Computed values

[PET-MAD-S 1.6 (machine-learned potential)] MoWTe4, two-dimensional crystal, +1.6% in-plane biaxial strain: E_strain = 5.902 meV atom⁻¹, average in-plane stress (tensile positive) = 1.604 N/m